When Ga2Te2Se [Cm] is calculated with r2SCAN meta-GGA (remark: doubtful: it includes the strain energy of another functional's geometry), the enthalpy of mixing ΔH_mix from the C2/m end members Ga2Se3 and Ga2Te3 is 20.56 meV atom⁻¹. We ran rVV10 on ordered Ga2Te2.5Se0.5 [Cm] (remark: doubtful: the cell and its end members may not have kept one structure) and found that its enthalpy of mixing ΔH_mix from the C2/m end members Ga2Se3 and Ga2Te3 is 15.10 meV atom⁻¹.